Simulation summary

r2SCAN predicts that a self-trapped hole (STH) in monoclinic CaInF₅ (C2/c) has a self-trapping energy of 1.83 eV, an E_t − E_v of 4.11 eV, a structural distortion energy ΔE_dist of 2.28 eV and a migration barrier of 0.28 eV.

r2SCAN predicts that the (201̄) face of monoclinic Gd₃ONSe₂ (C2/m) (terminated by O over Gd, from the bulk band edges) has an ionization potential of 5.13 eV.

HSE06 gives N on O's site in Li4GeO4 (Cmcm) (site 8f at 0 0.2 0.51) a (+/0) level relative to the valence band maximum of 1.43 eV, a donor ionization energy (+/0) of 4.76 eV, an acceptor ionization energy (0/−) of 3.17 eV and a (0/−) level's depth below the conduction band minimum of 3.02 eV.

r2SCAN predicts that the (100) face of tetragonal Y₃ScAg₄ (P4/mmm) (terminated by half a layer of Ag over Y₃Sc) has a surface energy γ̄ (mean of top and bottom surfaces) of 1.32 J m⁻² and a mean tensile surface stress τ (in-plane average) of 0.8 N/m.